First-principles data

crystal & symmetry & theory & magnetic moment [μB per atom] \\
\hline
CrNiSi2 & P21/m & r²SCAN & 0.00 \\
B1 zirconium(III) nitride & - & r²SCAN & 0.00 \\